DFT results

HSE06@PBE predicts that K2PbO3 (space group Cmc2_1, no. 36) has a calculated smallest direct gap of 2.676 eV.